Simulation summary

## HfZrTiTe$_{3}$Se$_{3}$ (space group Cm)
DFT-LDA results
remark: doubtful: it includes the strain energy of another functional's geometry
HfZrTiTe$_{6}$–HfZrTiSe$_{6}$ mixing energy (Cm endmembers as reference): 1.580 meV atom⁻¹

## Fe$_{4}$CoPt$_{3}$ (space group C2/m), Ag$_\text{Pt}$ (next to 4 Co and 8 Fe), 1 in 12
DFT (r2SCAN) results
remark: doubtful: the cells may differ in a second way, such as a distortion that only some of them made, so their differences needn't come from the stated change
lattice constant a: 5.492 Å
b: 5.500 Å
unit-cell edge length c: 7.615 Å
average nearest-neighbor distance at the 12-coordinate dopant site: 2.673 Å
atomic volume change ΔΩ/Ω$_{0}$: 0.368 %

## Ca$_{2}$Mg$_{3}$Au$_{2}$Ga (space group Cm), neutral Va$_\text{Au}$ (next to 3 Ca, 1 Ga and 5 Mg), 48-atom cell
HSEsol results
D(E) averaged from about 0.4 eV below to about 0.4 eV above E$_{F}$: 0.411 states/eV per atom

## MoNi$_{9}$Ga$_{2}$ (space group P4/mmm), neutral Va$_\text{Ni}$ (site 1 of 4), 48-atom cell, from the pure elements
DFT (r2SCAN) results
energy of formation: 1.80 eV

## In$_{7}$P$_{4}$Sb$_{3}$ (space group P1), neutral Va$_\text{P}$ (site 3 of 4), 28-atom cell, from the pure elements
DFT (r2SCAN) results
energy of formation: 2.45 eV

## PdNi5 (space group P-62m), (10-10) surface, 7.5 Å film
PBEsol+SOC results
vacuum work function: 4.63 eV

## Ca$_{2}$HgSn (space group Fm$\bar{3}$m), (110) facet, 16.0 Å film
SevenNet-l3i5+D3(BJ) (machine-learned potential) results
surface energy: 0.65 J m-2

## Ba$_{2}$CN$_{2}$BrI (space group Cm), neutral Va$_\text{Ba}$ (site 2 of 2), 28-atom cell
hybrid DFT (HSE06) results
computed largest gap near E$_{F}$: 4.089 eV
computed HOMO-LUMO gap: 0.254 eV
cell spin magnetic moment: 0.000 Bohr magnetons
maximum local spin moment: 0.384 Bohr magnetons

## Ca$_{2}$Cu$_{3}$AlGe$_{4}$ (space group P$\bar{4}$m2)
PBEsol+D3(BJ) results
D(E) averaged from about 0.4 eV below to about 0.4 eV above E$_{F}$: 0.262 states/eV per atom

## CaBiO2I (space group Cmcm), (110) surface, 10.5 Å film
hybrid DFT (HSE06) results
ionization potential (IP): 6.01 eV

## Zr$_{3}$IrRhNiAl$_{3}$ (space group P3), neutral Va$_\text{Al}$, 27-atom cell
DFT (r2SCAN) results
average nearest-neighbor outward relaxation at the defect site: -0.015 Å
largest displacement magnitude among host-lattice atoms: 0.208 Å

## MgZnPb4Sn4Te10 (space group Pm)
DFT (r2SCAN) results
remark: doubtful: it includes the strain energy of another functional's geometry
MgPb$_{2}$Sn$_{2}$Te$_{5}$–ZnPb$_{2}$Sn$_{2}$Te$_{5}$ mixing energy (R3m endmembers as reference): 24.03 meV atom⁻¹

## SrAgCu$_{2}$Sb$_{2}$ (space group P$\bar{3}$m1), (10$\bar{1}$0) facet, 11.4 Å film
DFT (r2SCAN) results
D(E) averaged from about 0.2 eV below to about 0.2 eV above E$_{F}$: 0.445 states/eV per atom

## HfNb2Si2 (space group P4/mbm), (100) surface, 13.6 Å film
r2SCAN+SOC results
vacuum work function: 4.11 eV

## Pb$_{4}$Hf$_{2}$Ti$_{2}$SeO$_{11}$ (space group P1), far pair
SCAN+rVV10 results
remark: doubtful: it includes the strain energy of another functional's geometry
energy change ΔE on forming the pair from isolated defects: 0.557 eV

## Ti5FeN6 (space group C2/m)
hybrid DFT (HSE06) results
remark: not the ground state
computed band gap E$_{g}$: 0.00 eV

## BaTiV2O8 (space group C2/m)
MACE-MPA-0 (machine-learned potential) results
bulk modulus B$_{0}$: 48 GPa

## AuAg$_{5}$Te$_{8}$ (space group I$\bar{4}$), neutral Au$_\text{i}$, 28-atom cell
DFT-LDA results
computed HOMO-LUMO gap: 0.000 eV

## CaSnTeO6 (space group P312), (11-20) surface, 10.6 Å film
hybrid DFT (HSE06) results
⟨d$_{NN}$⟩: 1.947 Å
slab thickness between the outermost nuclei: 9.928 Å
shortest interatomic distance: 1.809 Å

## Hf$_{2}$TiSe$_{6}$ (space group P$\bar{3}$1m)
r2SCAN+D3(BJ) results
average volume per atom: 24.0 Å3/atom

## BaPbHgO$_{2}$Br$_{2}$ (space group Cm)
hybrid DFT (HSE06) results
computed largest gap near E$_{F}$: 3.884 eV
computed HOMO-LUMO gap: 3.884 eV

## FeCo$_{3}$Pt$_{4}$ (space group I4/mmm), Ir$_\text{Co}$ (next to 4 Co and 8 Pt), 1 in 12
TM results
remark: doubtful
cell spin magnetic moment: 39.24 Bohr magnetons

## Mo2STe3 (space group Pmn21)
hybrid DFT (HSE06) results
computed direct gap E$_{g}$,dir: 1.304 eV

## chalcopyrite MgSiAs$_{2}$ (space group I$\bar{4}$2d), Bi$_\text{Mg}$, 1 in 16
PET-OMat-S (machine-learned potential) results
substitution energy E$_{sub}$: 2.18 eV